First-principles data

monoclinic MnFeO3 in Cc / HSE06 / magnetic moment per atom 0.00 Bohr magnetons per atom
orthorhombic KFeF4 (potassium tetrafluoroferrate(III)) in Pmm2 / HSE06 / magnetic moment per atom 0.28 Bohr magnetons per atom